- amorphous SiO2, reaction Si-O + HCl → Si-Cl + H-O of one molecule with one Si-O bond, at one 1.62 Å bond picked as typical, with the attacked Si bonded to 4 O, and the leaving O to 2 Si at an angle of 140° to the bond: r2SCAN+rVV10 (remark: barely checked against measurements; a learned potential made the glass; probably about 0.2 eV too low, to judge by coupled cluster on molecules; the attacked bond doesn't fully break) barrier height ΔE‡ relative to the infinitely separated molecule and glass 1.53 eV, reaction barrier measured from the molecule's most stable state beside the bond 1.96 eV